Simulation summary

Within HSE06, Mo<sub>3</sub>Ti (Immm, No. 71) is found to have a V/N of 15.4 Å^3/atom.
SrMg<sub>2</sub>SbBi (P3m1, No. 156) was studied in PBEsol, where its θ<sub>D</sub> from elastic constants equals 235.3 K.
Ga<sub>2</sub>PtCuSr (I-4m2, No. 119) was studied in optPBE-vdW, where its formation energy from the elements equals -0.57 eV atom⁻¹.
SnCaAg<sub>2</sub>Cl<sub>6</sub> (R3, No. 146) (keeping the Ag<sub>2</sub>PbSnCl<sub>6</sub> lattice) was studied in PBE0, where its calculated minimum direct band gap equals 5.226 eV.
Nb4WCN4 (P-6m2) was studied in HSE06 (remark: without LO-TO splitting), where its highest-frequency Γ mode without LO–TO splitting equals 695 cm-1.
ScSeF (P63/mmc) was studied in AM05, where its calculated minimum direct band gap equals 1.041 eV.
Rh<sub>3</sub>Hf<sub>2</sub>Sc (P4/mmm, No. 123) was studied in HSE06, where its D(E) averaged from about 0.2 eV below to about 0.2 eV above E<sub>F</sub> equals 0.556 states/eV per atom.
BiSbSTe<sub>2</sub> (Cm, No. 8) was studied in r2SCAN+D3(BJ) (remark: without LO-TO splitting), where its highest-frequency Γ mode without LO–TO splitting equals 220 cm-1.